DFT results

compound	space group	system	method	remark	result
In2GeSiO7	Cm	-2% biaxial strain in the (010) plane	PBEsol	doubtful	hole mass (harmonic mean over directions) 2.066 m_e
orthorhombic TlInSeTe	Ima2	ε$_{biax}$ = +2% in the (010) plane	PBE	-	hole mass (harmonic mean over directions) 0.357 m_e; energy relative to the unstrained cell 3.233 meV/atom; mean in-plane stress, positive in tension 0.760 GPa
rhombohedral GeScInS$_{4}$	R3m	-	r2SCAN	-	hole mass (harmonic mean over directions) 0.765 m_e
cubic perovskite KPbBr$_{3}$	-	-	GLLB-SC	-	hole mass (harmonic mean over directions) 0.191 m_e
trigonal YYbAl$_{2}$O$_{6}$	P$\bar{3}$m1	strained +3.6% in shear between [1$\bar{1}$00] and [0001]	PBEsol	4f levels left out	hole mass (harmonic mean over directions) 1.152 m_e; energy relative to the unstrained cell 6.228 meV/atom; shear stress 4.836 GPa
rhombohedral GaAl$_{4}$Sb$_{5}$	R3m	ε$_{biax}$ = -0.75% in the (0001) plane	LDA	-	hole mass (harmonic mean over directions) 0.149 m_e; energy relative to the unstrained cell 1.254 meV/atom; mean in-plane stress, positive in tension -0.962 GPa
tetragonal LiScO$_{2}$	I4$_{1}$/amd	-	LDA (VWN)	doubtful	hole mass (harmonic mean over directions) 1.364 m_e
monoclinic InGa$_{5}$P$_{3}$As$_{3}$	Cm	ε$_{biax}$ = -0.75% in the (001) plane	r2SCAN	-	hole mass (harmonic mean over directions) 0.205 m_e; energy relative to the unstrained cell 1.184 meV/atom; mean in-plane stress, positive in tension -1.123 GPa
rhombohedral Ge$_{5}$SiN$_{8}$	R$\bar{3}$m	-	PBEsol	-	hole mass (harmonic mean over directions) 0.744 m_e
β-Ge$_{3}$N$_{4}$	P6$_{3}$/m	-	PBEsol	-	hole mass (harmonic mean over directions) 6.216 m_e
InGa3N4	Cm	-0.5% biaxial strain in the (100) plane	LDA	-	hole mass (harmonic mean over directions) 0.287 m_e
KScZr2O6	Amm2	-	TPSS	-	hole mass (harmonic mean over directions) 1.803 m_e
rhombohedral K$_{2}$TaNbO$_{6}$	R3m	at a pressure of 4 GPa	WC	doubtful	hole mass (harmonic mean over directions) 1.385 m_e
MgSnGe2N4	Cm	-	r2SCAN	-	hole mass (harmonic mean over directions) 0.863 m_e
orthorhombic tridymite (SiO$_{2}$)	C222$_{1}$	-	r2SCAN	doubtful	hole mass (harmonic mean over directions) 2.408 m_e
K3Sb2Cl9	P321	-	r2SCAN	-	hole mass (harmonic mean over directions) 0.806 m_e